First-principles data

single Cl2 molecule on suspended graphene with one H-terminated nanopore (ten atoms of two adjacent rings missing, one H on each of 8 rim atoms) / rev-vdW-DF2 on r2SCAN+rVV10 geometries (remark: r2SCAN+rVV10 missed its lab check on the few such cases measured; the molecule can also react with the sheet) / E(physisorbed system) − E(clean surface) − E(free adsorbate): -0.410 eV
AlCl3 adsorbed on bare GaSb(110), coverage 0.63 per nm², intact / r2SCAN+rVV10 (remark: this method missed its lab check) / adsorption energy using one-half the total energy of free Al2Cl6 as the zero: -1.08 eV
AlMe3 adsorbed on bare InAs(110), coverage 0.64 per nm², intact / HSE06-D3//r2SCAN+rVV10 (remark: the same calculation in r2SCAN+rVV10 missed its lab check) / adsorption energy relative to ½ Al2Me6: -0.88 eV
atomic O on the Ru/Si-terminated CsCl-type RuSi(110) surface, O coverage 1.4 atoms/nm², lowest-energy site / BEEF-vdW on rescaled rev-vdW-DF2 geometries (remark: the same calculation in rev-vdW-DF2 missed its lab check on pure metals) / E_ads(O) vs. H2O(g) − H2(g) (exothermic if < 0): -0.07 eV
single CH4 molecule on a free-standing h-BN monolayer with a pore formed by removing one six-membered ring and passivating each of the 6 edge atoms with one H / HSE06-D3(BJ) on r2SCAN+rVV10 geometries (remark: r2SCAN+rVV10 missed its lab check on the few such cases measured) / adsorption energy (in its physisorption well on the way out, negative if bound): -0.130 eV / adsorption energy (in its physisorption well on the way in, negative if bound): -0.125 eV
AlMe2Cl adsorbed on α-cristobalite SiO2(101) with 4.9 F per nm², coverage 0.61 per nm², intact / ωB97M-V//r2SCAN+rVV10 (remark: not checked against measurements) / adsorption energy referenced to ½ [Me2AlCl]2: 0.04 eV
Al-adatom-stabilized clean AlN(0001)-(2×2) surface, reaction GaH(g) → GaH* (adsorption of a growth species), 1.00 nm² surface cell / RPBE//r2SCAN+rVV10 (remark: not checked against measurements; includes a rearrangement of the surface) / reaction energy for adsorption (negative if exothermic): -2.32 eV
AlCl3 adsorbed on the clean NiO(100) surface, molecularly adsorbed at 0.73 per nm² / rev-vdW-DF2//r2SCAN+rVV10 (remark: not checked against measurements; no Hubbard U) / adsorption energy using one-half the total energy of free Al2Cl6 as the zero: -2.09 eV
AlMe3 adsorbed on Si(100)-(2×1), with one H on each dimer atom, coverage 0.85 per nm², intact / HSE06-D3//r2SCAN+rVV10 (remark: not checked against measurements) / adsorption energy relative to ½ Al2Me6: -0.11 eV
AlMe3 adsorbed on bare 4H-SiC(11-20), molecularly adsorbed at 0.93 per nm² / r2SCAN+rVV10 (remark: this method missed its lab check) / adsorption energy relative to ½ Al2Me6: -2.75 eV
H(ads) on the Al-terminated (110) face of Al3Ta, H coverage 1.4 atoms/nm², lowest-energy site / RPBE on rescaled rev-vdW-DF2 geometries (remark: the same calculation in rev-vdW-DF2 missed its lab check on pure metals) / dissociative adsorption energy of gaseous H2 per H atom (negative for exothermic adsorption): 0.15 eV
AlMe3 adsorbed on chlorinated α-Al2O3(0001), with 5.1 terminal Cl and 5.1 bridging OH per nm², molecularly adsorbed at 0.73 per nm² / RPBE-D3//r2SCAN+rVV10 (remark: not checked against measurements; at best metastable, as a reacted form is lower in r2SCAN+rVV10) / adsorption energy relative to ½ Al2Me6: 0.00 eV
AlCl3 adsorbed on bare Ni(111), coverage 1.20 per nm², intact / r2SCAN+rVV10 (remark: this method missed its lab check; at best metastable, as a reacted form is lower in r2SCAN+rVV10) / adsorption energy using one-half the total energy of free Al2Cl6 as the zero: -1.50 eV
one H2 molecule on free-standing monolayer 1H-WS2 with one S vacancy in the upper face / RPBE-D3(0) on r2SCAN+rVV10 geometries (remark: r2SCAN+rVV10 missed its lab check on the few such cases measured; the molecule can also react with the sheet) / adsorption energy (in its physisorption well on the upper side, negative if bound): -0.106 eV
AlCl3 adsorbed on bare bixbyite Y2O3(111), coverage 0.52 per nm², intact / HSE06-D3//r2SCAN+rVV10 (remark: not checked against measurements; at best metastable, as a reacted form is lower in r2SCAN+rVV10) / adsorption energy using one-half the total energy of free Al2Cl6 as the zero: -3.63 eV
AlMe2Cl adsorbed on bare rutile TiO2(110), molecularly adsorbed at 0.87 per nm² / rev-vdW-DF2//r2SCAN+rVV10 (remark: not checked against measurements; depends on the slab's thickness) / adsorption energy referenced to ½ [Me2AlCl]2: -1.17 eV
AlCl3 adsorbed on hydroxylated MgO(111), with 13.1 bridging OH per nm², molecularly adsorbed at 1.09 per nm² / HSE06-D3//r2SCAN+rVV10 (remark: not checked against measurements) / adsorption energy using one-half the total energy of free Al2Cl6 as the zero: -2.56 eV
AlMe2Cl adsorbed on Mo(110), with half a layer of O in threefold hollows (2×1), coverage 0.89 per nm², intact / r2SCAN+rVV10 (remark: not checked against measurements; at best metastable, as a reacted form is lower in r2SCAN+rVV10) / adsorption energy referenced to ½ [Me2AlCl]2: -1.41 eV
adatom of silicon on the (111)-oriented rhodium surface, Si coverage 1.8 atoms/nm², lowest-energy site / rev-vdW-DF2 (remark: this method missed its lab check on pure metals) / adsorption energy (Si taken from solid Si, negative if exothermic): -1.27 eV
hydrogen atom adsorbed on the Ni/Si termination of NiSi(010), axes b < a < c, 1.7 H atoms/nm², most stable site / rev-vdW-DF2 (remark: this method missed its lab check on pure metals) / dissociative adsorption energy of gaseous H2 per H atom (negative for exothermic adsorption): -0.41 eV
AlCl3 adsorbed on amorphous Si3N4 with 4.3 NH2 and 4.3 NH per nm², coverage 0.86 per nm², intact / r2SCAN+rVV10 (remark: not checked against measurements; one small patch, and a learned potential made the glass; the surface is metastable, as it has a lower form) / adsorption energy using one-half the total energy of free Al2Cl6 as the zero: -1.81 eV
oxygen atom adsorbed on the Al/Ir termination of IrAl(110), O coverage 2.0 atoms/nm², lowest-energy site / r2SCAN+rVV10 on rescaled rev-vdW-DF2 geometries (remark: the same calculation in rev-vdW-DF2 missed its lab check on pure metals) / E_ads(O) vs. H2O(g) − H2(g) (exothermic if < 0): -0.41 eV
C(ads) on the Si-terminated (10-12) face of NbSi2, C coverage 1.0 atoms/nm², lowest-energy site / BEEF-vdW on rescaled rev-vdW-DF2 geometries (remark: the same calculation in rev-vdW-DF2 missed its lab check on pure metals) / chemisorption energy of C for μ_C = E(CH4) − 2 E(H2) (gas-phase references, negative if exothermic): 1.89 eV
chlorine atom adsorbed on the Al/Sc termination of Al3Sc(111), Cl coverage 1.1 atoms/nm², lowest-energy site / r2SCAN+rVV10 on rescaled rev-vdW-DF2 geometries (remark: the same calculation in rev-vdW-DF2 missed its lab check on pure metals) / adsorption energy (Cl taken from gaseous HCl minus ½ H2, negative if exothermic): -1.72 eV